Computed values

P substituting for Te in kotulskite (PdTe) (space group P63/mmc) (1 in 16) was studied in DFT (LDA), where its density of states N(E) averaged over approximately EF ± 0.4 eV equals 0.515 states/eV per atom. Within DFT-PBEsol, Va_Al^0 in CeAl2Ge2 (space group P-3m1) (30-atom cell, μi = μi(pure element)) is found to have a ΔEf of 0.7 eV. Within PET-MAD-S 1.6 (machine-learned potential), MgAuZn2 (space group I4/mmm) (remark: without LO-TO splitting) is found to have a highest optical phonon frequency at Γ of 263 cm-1. Al_Ta in AlB2-type tantalum diboride (with 12.5% aluminum) was studied in vdW-DF2, where its density of states N(E) averaged over approximately EF ± 0.4 eV equals 0.344 states/eV per atom. NbW3Co8 (space group P-4m2) was studied in HISS, where its calculated VBM–CBM gap equals 0.0 eV. The (100) surface of InGa2N2As (space group Imm2) (5.2 Å film) was studied in DFT (r2SCAN), where its electron work function equals 4.6 eV. Te substituting for Se (next to 1 Nb and 2 Se) in a sheet of NbSe5 (1 in 30) was studied in DFT (r2SCAN) (remark: doubtful), where its electron work function equals 4.4 eV. S_C (next to 4 Nb and 2 V) in Nb4VC5 (space group C2/m) (1-in-15 replacement) was studied in DFT-PBEsol, where its substitutional energy equals -0.1 eV. MnPt2Pd6 (space group C2/m) was studied in hybrid DFT (HSE06) (remark: not the ground state), where its total magnetic moment per atom equals 0.8 μB/atom. The (11-20) surface of Ba2PtCu (space group R3m) (6.7 Å film) was studied in r²SCAN+SOC (remark: doubtful: it includes the strain energy of another functional's geometry), where its surface energy equals 0.6 J/m2. Within DFT-PBEsol, tantalum monoarsenide (space group Pnma) is found to have an atomic volume of 17 Å³/atom. The (100) surface of IrRhNi2 (space group I-4m2) (5.4 Å thick film) was studied in r²SCAN+rVV10, where its electron work function equals 5.3 eV.